DFT results

r²SCAN+rVV10 run on Zr4In2C3(0001) surface (P-3m1, No. 164) finished: workfunction = 4.32 eV
r²SCAN+rVV10 run on Ta3Te2 (C2/m), (001) surface finished: workfunction = 4.65 eV
r2SCAN run on Pa3Pt(001) surface (Pnma, No. 62) finished: workfunction = 3.47 eV
r2SCAN run on Ti2O2N (P-3m1), (0001) surface finished: workfunction = 5.57 eV
r2SCAN run on Co3BeAl2(0001) surface (P-3m1, No. 164), spin polarization neglected finished: workfunction = 4.59 eV
r²SCAN+rVV10 run on OsIr2(103) surface (I4/mmm, No. 139) finished: workfunction = 5.55 eV
r2SCAN run on Hf2Au(20-21) surface (P6_3/mmc, No. 194) finished: workfunction = 4.10 eV
r2SCAN run on ZrPtAu2(010) surface (Pmmn, No. 59) finished: workfunction = 4.77 eV